HSE06 run on missing O atom with F added, near the boundary of amorphous ZrO2 on amorphous Al2O3, depth in a-Al2O3 = 0.1 Å, relative to interface 1 (remark: one site in one model; the glass itself may hold the carrier; this method missed its lab check) finished: transition level above valence band of amorphous ZrO2 (+2/+1) = 0.56 eV, transition level above valence band of amorphous ZrO2 (+1/0) = 4.62 eV